First-principles data

MgS (magnesium monosulfide) (P3m1), neutral sulfur on the magnesium site (site 7 of 8), periodic cell with 64 atoms by HSEsol => calculated largest E_g near the Fermi energy 1.895 eV, calculated HOMO-LUMO gap 1.895 eV
ordered Sn0.5Ge0.5Se (Pmc2_1), freestanding sheet, 1 monolayer by rev-vdW-DF2 => conduction-band effective mass 0.24 m_e